Calculated properties

| Formula | System | Theory | Remark | Result |
|---|---|---|---|---|
| amorphous SiO2 with 4.1 OH per nm² | reaction [C2H3O2]* + Ru(cymene)(chd) → [C2H3O2]Ru(cymene)* + chd (Ru(cymene)(chd) = (1,3-cyclohexadiene)(p-cymene)ruthenium) at a full inhibitor layer of acetic acid (bound by AcOH + OH* → C2H3O2* + H2O; 3.4 per nm²), 1.45 nm² cell | optB88-vdW//r2SCAN+rVV10 | not checked against measurements; from a constrained structure, not a true saddle; one patch of a glass that a learned potential made; the products lie above the transition state; the slab has a lower form | TS energy relative to separated reactants 1.69 eV |
| gas-phase reaction BF3(NMe3) → BF3 + NMe3 | - | a collision-limit estimate on PBE0-D3(BJ) | not checked against measurements | log10 of the upper-bound first-order rate constant (s⁻¹) in the high-pressure limit at 200 °C 6.3; log10 of the upper-bound first-order rate constant (s⁻¹) in the high-pressure limit at 300 °C 8.4; log10 of the upper-bound first-order rate constant (s⁻¹) in the high-pressure limit at 400 °C 9.9 |
| m-ZrO₂ (110) slab in vacuum (P21/c, 6 cation layers) | no adsorbates | one-shot HSE06 on r2SCAN+rVV10 orbitals and geometries | not checked against measurements; the k-mesh can miss a band edge | electron affinity E_vac − EC (bulk EC, avg. of both faces) 1.48 eV |
| SnO2 (P42/mnm) with Zr on 4.17% of the Sn sites (1.1×10²¹ cm⁻³) | periodic array of neutral dopants, at the undoped r2SCAN lattice, no spin-orbit coupling | LAK on r2SCAN geometries | not checked against measurements | host-band free-carrier count per dopant 0.00 |
| bare Ru(0001) | full inhibitor layer of chlorotrimethylsilane (bound by SiMe3Cl → SiC3H8Cl* + ½ H2), 1.57 nm² cell, 1.9 molecules per nm² | optB88-vdW//r2SCAN+rVV10 | r2SCAN+rVV10 missed its lab check on layers' densities and losses; a denser layer of further products may form; a molecule has in effect broken; another form might fill its gaps; other bonds change too | ΔEr of re-attaching the weakest-held molecule 0.47 eV |
| the reaction Al(CH3CH(CH2)CH3)3(g) + Ni(PF3)4(g) → NiAl(s) + 3 CH3C(CH2)CH3(g) + 4 PF3(g) + 3/2 H2(g) | - | optB88-vdW//rev-vdW-DF2 | this method missed its lab check, putting depositions too far uphill | electronic energy of reaction 2.81 eV; ΔG_rxn (200 °C, each gas at 1 bar) -2.57 eV; ΔG_rxn (300 °C, each gas at 1 bar) -3.55 eV; ΔG_rxn (400 °C, each gas at 1 bar) -4.52 eV |
| non-crystalline In–Ga–Zn oxide with [In]:[Ga]:[Zn] = 4:1:1 | O atom (of a hydroxyl; neighbours Ga at 1.84 Å (which has 4 O), In at 2.20 Å (6 O); H at 0.967 Å; 0.97 Å from the defect) at interstitial H (charge -1; as a hydroxyl; nearest metals Ga at 2.5 Å, Zn at 2.7 Å, In at 2.7 Å, Zn at 3.1 Å and In at 3.2 Å) | r2SCAN | such values missed their lab check; a learned potential made the glass; it may ionize in a larger cell; metals trap two of the electrons, and in HSE06 such forms are almost never as stable as charge +1; the sign means little, as η is near 1 | ¹⁷O NMR quadrupolar coupling parameter C_Q -7.32 MHz; electric field gradient asymmetry parameter 0.97 |
| gas-phase dissociative ionization e⁻ + Sn(O)Me2 → SnMe2 + O⁺ + 2 e⁻ | - | PBE0-D3(BJ)//ωB97X-D3(BJ) | not checked against measurements | thermochemical threshold at 0 K 17.37 eV |